DFT results

At the r2SCAN+rVV10 level, a 4-layer stack of H-MoTe2 in AbA BcB CaC AbA stacking (stacking written from the bottom layer up, anion sites capitalized) (remark: not checked against measurements) shows an E_v(Γ) vs. top-surface vacuum level of -5.063 eV, a layer 1 contribution to the VBM (layers counted from the bottom) of 2 %, a layer 2 contribution to the VBM (layers counted from the bottom) of 21 %, a layer 3 contribution to the VBM (layers counted from the bottom) of 53 %, a layer 4 contribution to the VBM (layers counted from the bottom) of 24 % and a CB edge position (0.60 of the way from the zone centre to K) vs. top vacuum level of -4.056 eV. According to r2SCAN molecular dynamics, the recoil ejection of N from the surface of restructured amorphous Si₃N₄ with fluorine and NH (momentum imparted along the outward normal to N lying 1.35 Å below the uppermost atom and held to the surface by 3 N-Si bonds, 1.16 nm² surface cell at 0 K) (remark: not checked against measurements; a learned potential made the glass) has an estimated outward kinetic energy E_k retained by the nitrogen atom after ejection by a recoil of 11.16 eV of 0.22 eV and an estimated outward kinetic energy E_k retained by the nitrogen atom after ejection by a recoil of 13.68 eV of 3.23 eV. At the HSE06 (relaxed in HSE06) level, interstitial O in amorphous In-Ga-O with an In/Ga atomic ratio of 1/1 (at a site where it rests at charge 0 as a peroxide ion, with O bonded to Ga at 1.92 Å, Ga at 2.08 Å, In at 2.56 Å, and O bonded to Ga at 2.07 Å, In at 2.12 Å) (remark: a learned potential made the glass; not checked against measurements, and a related check on crystals missed; the RPA puts such levels lower in energy; one site in one model) shows a (0/-2) level's depth below the conduction band minimum of 0.74 eV. According to ωB97M-V//ωB97X-D3(BJ), the gas-phase dissociation PH(NMe2)⁻ → P(NMe2)⁻ + H (remark: not checked against measurements) has an energy of dissociation at 0 K of 3.26 eV. At the RPBE level, S substituting for Cu at the coincidence interface of Al-terminated θ-CuAl2(001) with O-terminated α-quartz SiO2(0001) (1 solute per 1.08 nm², 3:5 surface unit cell match, twist angle 15°, SiO₂ strain 3.5% and -0.4%) (remark: the same calculation in r2SCAN missed its lab check; an idealized interface, with no sites tried inside the SiO2; the partner has distorted; the conductor would break within itself first; the fracture surfaces are metastable; the bare oxygen-rich face may have a lower form) shows a Rice-Wang embrittlement energy per solute atom, signed negative for embrittlers and positive for cohesion enhancers, solute ending up on the CuAl₂ fracture surface of 0.09 eV. According to HSE06 on r2SCAN geometries, an In atom (bonded to 6 O; 3.59 Å from the defect) at an O vacancy holding two H (charge 0; as two H on metals; the missing O was bonded to 1 In, 1 Ga and 1 Zn; nearest metals Zn at 1.9 Å, Ga at 1.9 Å, In at 2.3 Å, Zn at 3.4 Å and Zn at 3.5 Å) in amorphous InGaZnO_x (In/Ga/Zn molar ratio 5/1/6) (remark: such values missed their lab check, which had only other elements; a learned potential made the glass) has a ¹¹⁵In quadrupolar coupling constant C_Q of -316 MHz. According to LAK on r2SCAN geometries, a Ga atom (bonded to 4 O; 3.39 Å from the defect) at an O vacancy (charge 0; the missing O was bonded to 1 In, 1 Ga and 1 Zn; nearest metals Ga at 1.5 Å, In at 1.9 Å, Zn at 2.2 Å, Ga at 3.3 Å and Ga at 3.4 Å) in low-density amorphous InGaZnO₄ (4.75 g/cm³) (remark: such values missed their lab check; a learned potential made the glass) has a gallium-71 quadrupolar coupling C_Q of 32.5 MHz. At the r2SCAN level, Si on Y's site in cubic Y2O3 (Ia-3) (charge +1, C2 symmetry, local vibrational mode: the 3rd highest of 4) (remark: its lab check passed, but had no case like this) shows a harmonic frequency of 763 cm^-1 and a harmonic LVM frequency ω with ³⁰Si instead of ²⁸Si as the defect Si atom of 752 cm^-1. At the r2SCAN level, Mg on Al's site next to a vacancy of N in wurtzite AlN (P63mc) (in its lowest form at each charge) (remark: not checked against measurements) shows a trace of the relaxation volume tensor for q = +2, E_F at the VBM of 11.4 Å^3, a ΔV_rel (q = +2, E_F = E_C) of 24.9 Å^3, a sensitivity of the defect formation energy to biaxial tensile strain in the (001) plane, charge state +2, electron chemical potential at the VBM of -81 meV/%, a strain sensitivity of the defect formation energy under [100] uniaxial tensile stress, signed minimum over orientations (q = +2, Fermi level at VBM) of -46 meV/% and a formation energy change per unit tensile strain under [100] uniaxial stress, highest value over orientations, q = +2, E_F at the valence band maximum of -21 meV/%. At the ωB97M-V//ωB97X-D3(BJ) level, the gas-phase silylation TaF5 + SiHCl3 → Ta(SiCl3)F4 + HF (remark: not checked against measurements) shows a heat of reaction ΔH at 298 K of 179.9 kJ/mol, a ΔG_rxn (100 °C, 1 bar) of 184.1 kJ/mol, a ΔG_rxn (200 °C, 1 bar) of 186.1 kJ/mol, a ΔG_rxn (300 °C, 1 bar) of 188.0 kJ/mol and a ΔG_rxn (400 °C, 1 bar) of 190.1 kJ/mol. According to TASK, amorphous indium zinc oxide with In:Zn = 1:2 (remark: a learned potential made the glass; not checked against measurements) has a mean conduction-band effective mass of 0.251 m0. At the LAK on r2SCAN geometries level, an O atom (bonded to 2 Ga and 1 Zn; 3.11 Å from the defect) at interstitial H (charge +1; as a hydroxyl; nearest metals Ga at 2.3 Å, Ga at 2.4 Å, Zn at 2.4 Å, Ga at 2.7 Å and Ga at 2.8 Å) in a-GaZnO (Ga:Zn = 5:1) (remark: such values missed their lab check; a learned potential made the glass) shows an oxygen-17 quadrupolar coupling C_Q of 5.44 MHz. At the r2SCAN ΔSCF on r2SCAN+rVV10 geometries level, a C atom (bonded to 3 H and Si; one of 3 alike) of intact adsorbed SiMe3(OMe) on monoclinic HfO₂(1̄11) hydroxylated to 2.3 bridged and 2.3 terminal OH groups/nm² (0.76 nm⁻² coverage) (remark: its lab check passed, but had no case like this; at best metastable, as a reacted form is lower) shows a C 1s BE (vs. E_vac of the adsorbate-free surface, one-point calibration to experiment) of 289.86 eV. At the B2GP-PLYP-D3(BJ)//ωB97X-D3(BJ) level, the gas-phase dissociative ionization e⁻ + CHFI2 → CHFI + I⁺ + 2 e⁻ (remark: this method's mean absolute error is over its lab check's limit) shows a thermochemical threshold E_th(0 K) of 12.32 eV. According to ωB97X-D3(BJ), gaseous PEt2⁺ (singlet, cation of: diethylphosphorus) has a ZPE of 3.595 eV. According to PBEsol + Boltzmann transport, D022 Al3Hf(112) with one adsorbed H atom per cell (cell cross-section parallel to the surface: 116 Å²) (remark: the same calculation in r2SCAN missed its lab check on pure metals) has a 1 - p (0 for a specular surface) of 0.801, a surface-scattering contribution to the resistivity–thickness product per surface, thick-film limit, averaged over current directions of 21.17 μΩ cm nm, a surface-scattering contribution to the resistivity–thickness product per surface, thick-film limit, current along [111̄] of 24.70 μΩ cm nm, a surface-scattering contribution to the resistivity–thickness product per surface, thick-film limit, current along [11̄0] of 17.62 μΩ cm nm, a diffuse electron scattering cross section per defect of 10.2 Å² and a rise in ρd above the clean-surface value, normalised to one defect per nm² of 2.70 μΩ cm nm. According to r2SCAN+rVV10, trimethylaluminium on clean MgO(100) (undissociated, 0.71 molecules/nm²) (remark: not checked against measurements) has an adsorption energy relative to ½ Al2Me6 of -1.47 eV. According to B2GP-PLYP-D3(BJ)//ωB97X-D3(BJ), the Zr⁺ + S + 2e⁻ channel of gas-phase ZrS electron ionization (remark: not checked against measurements; a ground state's spin is unsure; an atom's spin-orbit lowering may be too small) has a thermochemical threshold E_th(0 K) of 12.17 eV. At the r2SCAN level, Ni replacing In in bixbyite diindium trioxide (Ia3̄, cubic) (lowest formation energy configuration for each q) (remark: not checked against measurements) shows a (0/-1) level relative to the valence band maximum of 1.30 eV, a d(E_T − E_V)/dp, 0/-1 level of 26 meV/GPa and a pressure coefficient of E_C − ε(0/-1) of 8 meV/GPa. According to r2SCAN+rVV10, one Pd atom on unsupported monolayer h-BN with one missing B atom (remark: this method missed its lab check) has a maximum binding energy over all sites, relative to the free atom (positive = bound) of 5.91 eV, a saddle-point energy for permeation relative to the free atom of -4.34 eV, an energy of the Pd atom at its global minimum site, bulk Pd as reference of -1.47 eV, an energy at the through-sheet saddle point with respect to bulk palladium of 0.10 eV, an energy relative to an adatom on the pristine sheet at its deepest site of -4.61 eV and an energy of the penetration transition state referenced to the adatom on the pristine sheet of -3.05 eV. At the ωB97M(2)//PBE0-D3(BJ) level, the gas-phase reaction [LaBr3]2 → 2 LaBr3 (remark: not checked against measurements) shows a dissociation enthalpy at 298 K of 205.0 kJ/mol. At the HSE06 level, a Si dangling bond (backed by three Si, a centre of the Pb family) with added H near the interface of Si2N2O on Si(001) (0.9 Å into the Si from interface 1) (remark: one site in one model; a lower structure may be missing; this method missed its lab check) shows an E_bind (E_F at Si VBM, relative to interstitial H at 8.4 Å depth in Si, positive = bound) of 1.65 eV, a H binding energy referenced to an interstitial site 8.4 Å inside the Si (Fermi level at the center of the Si bandgap, positive if favorable) of 2.34 eV and an E_b (relative to H_i at 8.4 Å depth in Si, E_F = E_C of Si, positive if bound) of 2.30 eV. According to HISS, oxygen vacancy (V_O) in amorphous indium gallium zinc oxide with In:Ga:Zn = 3:1:2 (E_F at CBM, ½O₂ as reference state, 168-atom structure no. 6) (remark: a learned potential made the glass; not checked against measurements; the highest saddle's energy is only estimated; corrected for the glass's own relaxation; a lower path may be missing) has a formation energy of the most stable site plus percolation barrier for migration, charge +2 of 4.14 eV. According to harmonic transition-state theory on optB88-vdW//rev-vdW-DF2, the dissociation of adsorbed CH₃CHCH₂ into adsorbed CH₂CHCH₂ and H on the Co/Si-terminated CoSi(100) surface (remark: the same calculation in rev-vdW-DF2 missed its lab check on barriers) has a log10 of the forward rate constant in s⁻¹ at 200 °C of 6.0, a log10 of the forward rate constant in s⁻¹ at 300 °C of 7.1, a log10 of the forward rate constant in s⁻¹ at 400 °C of 7.8, a common logarithm of the rate constant of the back reaction in s⁻¹ per site, at 300 °C and unit coverages of 7.9 and a log10 of the reactive sticking coefficient at 300 °C of -0.1.